Calculated properties

Within DFT (PBEsol), Ti2NbAl2 (#38) (remark: without LO-TO splitting) is found to have a maximum zone-center phonon frequency (no LO-TO splitting) of 298 cm^-1. ZrIrCu (#63) was studied in HSE06 hybrid DFT (remark: without LO-TO splitting), where its maximum zone-center phonon frequency (no LO-TO splitting) equals 232 cm^-1.